Relaxed structures from a DFT study of Ga on Al's site next to Ga on Al's site in Al2O3 (R-3c)

They can include metastable forms, forms that only their symmetry keeps from distorting, and reference structures, such as a clean host or a free molecule. Many lattices were held, and may come from another functional. Learned potentials proposed many of the starting structures, and made any amorphous part.

A supercell with the defect (74 Al, 2 Ga and 114 O atoms), relaxed in r2SCAN:
190
Lattice="4.7596 10.9917 -4.3321 7.1393 -9.6178 -4.3321 -11.8989 -1.374 -4.3321" pbc="T T T"
Al -0.003 -0.004 -11.073
Al 0 -2.749 -10.591
Al -2.377 1.374 -10.589
Al 2.361 1.369 -10.6
O 1.452 -0.005 -9.75
O 6.219 -0.005 -9.754
O 4.001 1.203 -9.77
O 1.646 2.861 -9.754
O -3.11 -5.384 -9.746
O -0.921 -4.12 -9.749
O -3.109 -2.861 -9.747
O 1.651 -2.862 -9.748
O -0.729 -1.266 -9.749
O 4.03 -1.279 -9.746
O -3.287 -0.009 -9.749
O -0.729 1.261 -9.749
O -3.102 2.862 -9.745
O -0.92 4.124 -9.747
O -3.107 5.385 -9.745
Ga 4.76 2.748 -8.954
Al -4.758 -5.496 -8.904
Al -0.003 -5.495 -8.909
Al -2.376 -1.378 -8.906
Al 2.377 -1.377 -8.907
Al 7.142 -1.375 -8.906
Al -0.002 2.746 -8.906
Al -4.746 2.761 -8.895
Al -2.38 6.87 -8.904
Al -4.759 -8.243 -8.424
Al -2.382 -4.12 -8.426
Al 2.381 -4.122 -8.424
Al -4.75 -0.002 -8.416
Al -0.003 -0.002 -8.426
Al 4.758 -0.022 -8.425
Al 9.523 -0.002 -8.426
Al -2.374 4.124 -8.422
Al 2.362 4.134 -8.425
Al -4.76 8.241 -8.426
O -3.84 -9.62 -7.584
O -6.406 -8.355 -7.58
O -1.65 -8.355 -7.579
O -4.032 -6.757 -7.584
O 0.729 -6.759 -7.579
O -6.216 -5.496 -7.58
O -1.46 -5.49 -7.592
O 3.304 -5.495 -7.584
O -4.032 -4.231 -7.582
O 0.729 -4.23 -7.584
O 5.488 -4.234 -7.579
O -6.41 -2.64 -7.579
O -1.651 -2.636 -7.583
O 3.108 -2.64 -7.579
O 7.868 -2.638 -7.58
O -3.836 -1.376 -7.579
O 0.92 -1.375 -7.585
O 5.683 -1.385 -7.581
O 10.442 -1.373 -7.581
O -6.41 -0.111 -7.584
O -1.65 -0.112 -7.581
O 3.105 -0.118 -7.581
O 7.876 -0.119 -7.582
O 5.519 1.433 -7.582
O -4.024 1.486 -7.571
O 0.719 1.482 -7.582
O 10.251 1.484 -7.585
O -6.217 2.747 -7.584
O -1.459 2.749 -7.58
O 3.242 2.748 -7.582
O 8.069 2.747 -7.582
O -4.027 4.012 -7.579
O 0.719 4.014 -7.58
O 5.519 4.062 -7.581
O -6.409 5.609 -7.579
O -1.651 5.608 -7.58
O 3.106 5.613 -7.581
O -3.838 6.867 -7.582
O 0.92 6.873 -7.58
O -6.41 8.131 -7.583
O -1.651 8.13 -7.584
O -4.035 9.724 -7.592
Al -7.135 -6.87 -6.737
Al -2.385 -6.862 -6.747
Al 2.39 -6.869 -6.747
Al 4.758 -2.752 -6.737
Al -4.759 -2.748 -6.738
Al -0.001 -2.743 -6.741
Al 9.518 -2.745 -6.738
Al -7.139 1.374 -6.739
Al -2.376 1.373 -6.738
Al 2.361 1.362 -6.738
Al 7.159 1.363 -6.738
Al -4.759 5.496 -6.738
Al -0.002 5.499 -6.737
Al 4.759 5.518 -6.738
Al -2.383 9.608 -6.747
Al 2.394 -9.632 -6.268
Al -4.763 -5.492 -6.257
Al 0.006 -5.477 -6.268
Al 4.765 -5.494 -6.257
Al -7.142 -1.375 -6.254
Al -2.38 -1.374 -6.258
Al 2.38 -1.377 -6.257
Al 7.138 -1.378 -6.256
Al -4.757 2.746 -6.254
Al -9.518 2.751 -6.254
Al -0.002 2.751 -6.256
Al -2.381 6.864 -6.257
Al 2.378 6.871 -6.257
Al 7.144 6.87 -6.256
Ga 4.76 2.748 -6.209
O 4.038 -9.733 -5.419
O 1.718 -8.129 -5.438
O 6.413 -8.132 -5.416
O 3.853 -6.863 -5.415
O -0.958 -6.814 -5.438
O -3.122 -5.598 -5.414
O 1.655 -5.604 -5.422
O 6.414 -5.607 -5.415
O -5.491 -4.008 -5.415
O -0.729 -4.003 -5.419
O 4.032 -4.013 -5.415
O 6.218 -2.75 -5.413
O -8.061 -2.75 -5.413
O -3.303 -2.746 -5.416
O 1.458 -2.748 -5.417
O -10.25 -1.486 -5.417
O -5.489 -1.483 -5.415
O -0.731 -1.484 -5.417
O 4.03 -1.493 -5.413
O -7.867 0.112 -5.415
O -3.106 0.11 -5.417
O 1.637 0.103 -5.417
O 6.414 0.107 -5.409
O 3.801 1.319 -5.393
O -10.438 1.374 -5.415
O -5.682 1.374 -5.415
O -0.922 1.375 -5.415
O -7.867 2.636 -5.415
O -3.107 2.638 -5.414
O 1.646 2.635 -5.409
O 6.477 2.632 -5.393
O -5.489 4.231 -5.415
O -0.731 4.234 -5.413
O 4.001 4.293 -5.393
O -3.302 5.492 -5.415
O 1.452 5.5 -5.413
O 6.219 5.501 -5.409
O -0.731 6.758 -5.415
O 4.031 6.775 -5.417
O 1.652 8.355 -5.417
O 6.413 8.355 -5.415
O 3.841 9.619 -5.417
Al 4.764 -8.246 -4.575
Al -2.38 -4.118 -4.575
Al 2.38 -4.12 -4.574
Al -9.518 -0.003 -4.577
Al -4.756 0.002 -4.577
Al -0.004 -0.002 -4.574
Al 4.765 -0.019 -4.562
Al -2.38 4.121 -4.572
Al 2.361 4.127 -4.562
Al 4.761 8.249 -4.574
Al 2.4 -6.861 -4.093
Al 4.759 -2.754 -4.09
Al -4.76 -2.748 -4.092
Al 0.001 -2.744 -4.094
Al -7.139 1.374 -4.091
Al -2.376 1.375 -4.094
Al 2.374 1.366 -4.084
Al -0.004 5.499 -4.09
Al 4.756 5.505 -4.084
O -1.65 -2.857 -3.253
O -4.027 -1.264 -3.252
O -1.456 0 -3.251
O -4.023 1.261 -3.26
O 3.109 2.859 -3.252
O 3.118 -5.378 -3.248
O 0.925 -4.112 -3.25
O 3.111 -2.859 -3.248
O 0.728 -1.262 -3.249
O -6.217 0 -3.247
O 3.3 -0.006 -3.239
O 0.727 1.262 -3.247
O -1.648 2.859 -3.249
O 0.919 4.124 -3.247
O 3.105 5.389 -3.239
Al -2.374 -1.375 -2.409
Al 2.378 -1.377 -2.406
Al 0 2.748 -2.406
Al 0.001 0 -1.926
